PBEsol run on NbZr5N5 in C2/m, no. 12 finished: heat of formation = -1.68 eV per atom
PBEsol run on GdPd2Al3 in P6/mmm, no. 191 finished: heat of formation = -0.86 eV per atom
RPA@r²SCAN run on Na2NiO3 in C2/m (remark: doubtful: it includes the strain energy of another functional's geometry) finished: heat of formation = -1.34 eV per atom
r2SCAN run on Cu4ZnGa3 in R-3m, no. 166 finished: heat of formation = -0.01 eV per atom
LDA run on Sc2NiCu2 in I4/mmm, no. 139 (remark: doubtful: it includes the strain energy of another functional's geometry) finished: heat of formation = -0.34 eV per atom
LDA run on 1T-NiTe2 in P-3m1 (remark: doubtful: it includes the strain energy of another functional's geometry) finished: heat of formation = -0.22 eV per atom; vs expt.: formation enthalpy = -21 kcal/mol, or -0.304 eV/atom (298 K)
AM05 run on V2Si in I4/mcm, no. 140 (remark: doubtful: it includes the strain energy of another functional's geometry) finished: heat of formation = -0.50 eV per atom
LAK run on Cd2GeSe4 in Ama2, no. 40 (remark: doubtful: it includes the strain energy of another functional's geometry) finished: heat of formation = -0.48 eV per atom
rev-vdW-DF2 run on YScAu2Si2 in P3m1, no. 156 finished: heat of formation = -0.81 eV per atom
vdW-DF-cx run on B2 yttrium antimonide finished: heat of formation = -0.90 eV per atom; vs expt.: YSb (NaCl type, Fm-3m): formation enthalpy = -53 kcal/mol
MS1 run on C5H5N3O in P-1 (remark: doubtful: it includes the strain energy of another functional's geometry) finished: heat of formation = -0.18 eV per atom
r2SCAN run on PtCu5 in P4/mmm, no. 123 finished: heat of formation = -0.05 eV per atom